Simulation summary

Be4 C3 V1 (P6_3/mmc, no. 194); LDA; 1/α at 30.4 nm (TDDFT) 33.2 nm; 1/α at 58.4 nm (TDDFT) 8.3 nm; TD-DFT reflectivity R at λ = 30.4 nm 0.58 %; TD-DFT reflectivity R at λ = 58.4 nm 27.0 %
Be1 Cl4 Mg1 (Cmcm, no. 63); LDA; 1/α at 30.4 nm (TDDFT) 319.8 nm; 1/α at 58.4 nm (TDDFT) 11.7 nm; TD-DFT reflectivity R at λ = 30.4 nm 0.33 %; TD-DFT reflectivity R at λ = 58.4 nm 9.5 %; 1/e absorption depth at 30.4 nm normalised to that at 58.4 nm 27.2
potassium sulfhydrate (KHS) (R3m, no. 160); LDA; 1/α at 30.4 nm (TDDFT) 71.8 nm; 1/α at 58.4 nm (TDDFT) 15.2 nm; TD-DFT reflectivity R at λ = 30.4 nm 0.41 %; TD-DFT reflectivity R at λ = 58.4 nm 3.0 %; 1/e absorption depth at 30.4 nm normalised to that at 58.4 nm 4.7
Be1 H2 S2 (Fdd2, no. 43); LDA; 1/α at 30.4 nm (TDDFT) 276.3 nm; 1/α at 58.4 nm (TDDFT) 17.1 nm; TD-DFT reflectivity R at λ = 30.4 nm 0.23 %; TD-DFT reflectivity R at λ = 58.4 nm 10.9 %; 1/e absorption depth at 30.4 nm normalised to that at 58.4 nm 16.2
lithium bisulfide (LiHS) (Ama2, no. 40); LDA; 1/α at 30.4 nm (TDDFT) 433.7 nm; 1/α at 58.4 nm (TDDFT) 26.5 nm; TD-DFT reflectivity R at λ = 30.4 nm 0.10 %; TD-DFT reflectivity R at λ = 58.4 nm 4.4 %; 1/e absorption depth at 30.4 nm normalised to that at 58.4 nm 16.4
cotunnite-type SrCl2 (Pnma); LDA; 1/α at 30.4 nm (TDDFT) 45.3 nm; 1/α at 58.4 nm (TDDFT) 10.9 nm; TD-DFT reflectivity R at λ = 30.4 nm 0.83 %; TD-DFT reflectivity R at λ = 58.4 nm 5.3 %; 1/e absorption depth at 30.4 nm normalised to that at 58.4 nm 4.1
Cs1 Li2 P1 (Pmmn, no. 59); LDA; 1/α at 30.4 nm (TDDFT) 182.8 nm; 1/α at 58.4 nm (TDDFT) 17.9 nm; TD-DFT reflectivity R at λ = 30.4 nm 0.16 %; TD-DFT reflectivity R at λ = 58.4 nm 3.7 %; 1/e absorption depth at 30.4 nm normalised to that at 58.4 nm 10.2
SrPuCl4 (C2/c); LDA; 1/α at 30.4 nm (TDDFT) 39.3 nm; 1/α at 58.4 nm (TDDFT) 11.0 nm; TD-DFT reflectivity R at λ = 30.4 nm 0.73 %; TD-DFT reflectivity R at λ = 58.4 nm 5.1 %; 1/e absorption depth at 30.4 nm normalised to that at 58.4 nm 3.6
molybdenum triboride (MoB3) (R-3m, no. 166); LDA; 1/α at 30.4 nm (TDDFT) 14.0 nm; 1/α at 58.4 nm (TDDFT) 6.6 nm; TD-DFT reflectivity R at λ = 30.4 nm 1.17 %; TD-DFT reflectivity R at λ = 58.4 nm 34.4 %
Ir1 Rh1 Si2 (P2_1/m, no. 11); LDA; 1/α at 30.4 nm (TDDFT) 17.5 nm; 1/α at 58.4 nm (TDDFT) 8.5 nm; TD-DFT reflectivity R at λ = 30.4 nm 1.08 %; TD-DFT reflectivity R at λ = 58.4 nm 24.7 %
Ba1 P8 (C2/m, no. 12); LDA; 1/α at 30.4 nm (TDDFT) 142.1 nm; 1/α at 58.4 nm (TDDFT) 17.7 nm; TD-DFT reflectivity R at λ = 30.4 nm 0.31 %; TD-DFT reflectivity R at λ = 58.4 nm 10.7 %; 1/e absorption depth at 30.4 nm normalised to that at 58.4 nm 8.0
Al1 B4 Mo1 Tc3 (Pmm2, no. 25); LDA; 1/α at 30.4 nm (TDDFT) 13.7 nm; 1/α at 58.4 nm (TDDFT) 6.2 nm; TD-DFT reflectivity R at λ = 30.4 nm 0.87 %; TD-DFT reflectivity R at λ = 58.4 nm 32.5 %